DFT results

Q: What does r2SCAN+rVV10 give for MnTa$_2$S$_6$ (space group C2/m)?
A: The b-axis hole mass m$_h$,b is 2.0 mₑ, the hole effective mass at 17° from the normal to the ab plane is 3.2 mₑ and the effective mass of holes at 17° to the a-axis is 17 mₑ.

Q: What does r2SCAN+rVV10 give for K$_3$PrTm$_2$Se$_6$ (space group C2/m)?
A: The m*$_h$,a is 0.51 mₑ, the b-axis hole mass m$_h$,b is 0.52 mₑ and the hole effective mass perpendicular to the ab plane is 3.0 mₑ.